Computed values

DD-r2SCANH with spin-orbit coupling gives CuTe₂Cl (space group P2₁/c) a calculated band gap of 1.20 eV. Experiment gives it an optical gap of 1.2 eV (single crystal, 298 K, spectral reflectance).
DFT-HSE06 predicts that Y₃LaS₆ (space group P2₁/m) has a calculated band gap of 1.86 eV.
DD-r2SCANH gives MgSiF₆ (magnesium fluorosilicate) (space group R3̄) a calculated band gap of 15.13 eV.
DFT-r2SCAN predicts that Co₂CuSe₂ (space group I4/mmm) has a calculated band gap of 0.00 eV.
r2SCAN+U predicts that Li3Ni4F18 (space group P321) has a calculated band gap of 0.00 eV.
DFT-r2SCAN gives Pd₃O₉P₂ (space group C2/m) a calculated band gap of 0.00 eV.
DFT-r2SCAN gives MnLiP (space group Pnma) a calculated band gap of 0.69 eV.
DFT-r2SCAN gives HfLu₂CaO₆ (space group Pc) a calculated band gap of 5.48 eV.